Task: estimate the PBE0-D3(BJ)//ωB97X-D3(BJ) result for the gas-phase ion-pair formation e⁻ + SiF(OEt) → SiF⁻ + OEt⁺ (rearranged) + e⁻ (remark: not checked against measurements).
Answer: thermochemical threshold at 0 K 10.16 eV

Q: What does r2SCAN-D4//ωB97X-D3(BJ) give for dissociative electron capture by gaseous SiFBr to give SiBr + F⁻ (remark: not checked against measurements)?
A: The thermochemical threshold at 0 K is 2.88 eV.

Q: What does CCSD(T)//ωB97X-D3(BJ) give for the gas-phase dissociative electron attachment e⁻ + ZnEtI → ZnEt⁻ + I (remark: not checked against measurements)?
A: The thermochemical threshold at 0 K is 2.64 eV.

Task: estimate the PBE0-D3(BJ)//ωB97X-D3(BJ) result for the gas-phase ion-pair formation e⁻ + InMe2F → InMe2⁺ + F⁻ + e⁻ (remark: not checked against measurements).
Answer: thermochemical threshold at 0 K 7.65 eV

Task: estimate the B2GP-PLYP-D3(BJ)//ωB97X-D3(BJ) result for the gas-phase dissociative electron attachment e⁻ + Mo(OEt) → Mo⁻ + OEt (remark: not checked against measurements; a structure keeps a stray imaginary mode).
Answer: thermochemical threshold at 0 K 2.58 eV

Q: What does CCSD(T)//ωB97X-D3(BJ) give for the gas-phase dissociative electron attachment e⁻ + BMe(NH3) → B(NH3)⁻ (as loosely held pieces) + CH3 (remark: not checked against measurements)?
A: The thermochemical threshold at 0 K is 0.02 eV.

Q: What does B2GP-PLYP-D3(BJ)//ωB97X-D3(BJ) give for the gas-phase dissociative electron attachment e⁻ + GeH2(OH) → GeH2⁻ + OH (remark: not checked against measurements)?
A: The thermochemical threshold at 0 K is 2.17 eV.

Q: What does CCSD(T)//ωB97X-D3(BJ) give for the dissociative attachment process e + SiHFClI → I + SiHFCl⁻ in the gas phase (remark: not checked against measurements)?
A: The thermochemical threshold at 0 K is 1.16 eV.

Task: estimate the ωB97M-V//ωB97X-D3(BJ) result for the gas-phase dissociative electron attachment e⁻ + PHBr → PBr + H⁻ (remark: not checked against measurements).
Answer: thermochemical threshold at 0 K 2.32 eV

Task: estimate the ωB97M-V//ωB97X-D3(BJ) result for the gas-phase dissociative ionization e⁻ + BH2(NHtBu) → BH2 + NHtBu⁺ (rearranged) + 2 e⁻ (remark: not checked against measurements).
Answer: thermochemical threshold at 0 K 10.81 eV

Task: estimate the B2GP-PLYP-D3(BJ)//ωB97X-D3(BJ) result for the gas-phase dissociative electron attachment e⁻ + TeH(NMe2) → Te(NMe2)⁻ + H (remark: not checked against measurements).
Answer: thermochemical threshold at 0 K 0.86 eV

Task: estimate the B2GP-PLYP-D3(BJ)//ωB97X-D3(BJ) result for the gas-phase dissociative ionization e⁻ + Hf(iPr)Cl3 → HfCl3 + iPr⁺ + 2 e⁻ (remark: not checked against measurements).
Answer: thermochemical threshold at 0 K 10.41 eV

Q: What does PBE0-D3(BJ)//ωB97X-D3(BJ) give for the gas-phase DEA channel GeH3(CH=CH2) + e⁻ → GeH3⁻ + C2H3 (remark: not checked against measurements)?
A: The thermochemical threshold at 0 K is 1.97 eV.

Task: estimate the CCSD(T)//ωB97X-D3(BJ) result for the gas-phase dissociative electron attachment e⁻ + LaOCl → LaCl⁻ + O (remark: not checked against measurements).
Answer: thermochemical threshold at 0 K 6.63 eV

Task: estimate the B2GP-PLYP-D3(BJ)//ωB97X-D3(BJ) result for the gas-phase ion-pair formation e⁻ + CoCl2(OMe2) → CoCl(OMe2)⁺ + Cl⁻ + e⁻ (remark: not checked against measurements).
Answer: thermochemical threshold at 0 K 7.36 eV

Q: What does r2SCAN-D4//ωB97X-D3(BJ) give for the gas-phase dissociative electron attachment e⁻ + C6F14 → n-C4F9⁻ + C2F5 (parent molecule: perfluorohexane) (remark: not checked against measurements)?
A: The thermochemical threshold at 0 K is 1.47 eV.

Q: What does r2SCAN-D4//ωB97X-D3(BJ) give for the gas-phase dissociative electron attachment e⁻ + AlMe2(CH2Ph) → AlMe(CH2Ph) + CH3⁻ (remark: not checked against measurements)?
A: The thermochemical threshold at 0 K is 3.39 eV.

Q: What does r2SCAN-D4//ωB97X-D3(BJ) give for dissociative ionization of gaseous SiCl(OH) to SiCl⁺ + OH + 2e⁻ by electron impact (remark: not checked against measurements)?
A: The thermochemical threshold at 0 K is 12.63 eV.

Q: What does PBE0-D3(BJ)//ωB97X-D3(BJ) give for the gas-phase dissociative ionization e⁻ + RhCp(NH3) → RhCp⁺ + NH3 + 2 e⁻ (remark: not checked against measurements)?
A: The thermochemical threshold at 0 K is 7.59 eV.

Task: estimate the CCSD(T)//ωB97X-D3(BJ) result for dissociative electron capture by gaseous WF3(NH2) to form the WF3⁻ anion and neutral NH2 (remark: not checked against measurements).
Answer: thermochemical threshold at 0 K 2.51 eV

Task: estimate the B2GP-PLYP-D3(BJ)//ωB97X-D3(BJ) result for e + ScH → Sc+ + H- + e (ion-pair production, gas phase) (remark: not checked against measurements; a ground state's spin is unsure).
Answer: thermochemical threshold at 0 K 8.08 eV

Task: estimate the B2GP-PLYP-D3(BJ)//ωB97X-D3(BJ) result for the gas-phase dissociative electron attachment e⁻ + FNO2 → FNO⁻ (much stretched) + O (remark: not checked against measurements).
Answer: thermochemical threshold at 0 K 1.49 eV

Task: estimate the PBE0-D3(BJ)//ωB97X-D3(BJ) result for the gas-phase ion-pair formation e⁻ + BMe2(OMe) → BMe2⁺ + OCH3⁻ + e⁻ (remark: not checked against measurements).
Answer: thermochemical threshold at 0 K 10.29 eV

Task: estimate the ωB97M-V//ωB97X-D3(BJ) result for the dissociative attachment process e + SnH3Cl → H + SnH2Cl⁻ in the gas phase (remark: not checked against measurements).
Answer: thermochemical threshold at 0 K 0.60 eV